First-principles data

Crystal  Space group  Functional  Bulk over shear modulus  Longitudinal sound speed [km/s]  Transverse sound speed [km/s]  Mean sound speed [km/s]  Debye temperature [K]  Minimum lattice thermal conductivity [W/(m K)]
BiIrMg2O8  Cmmm, no. 65  r2SCAN  2.01  5.81  3.17  3.54  466  1.3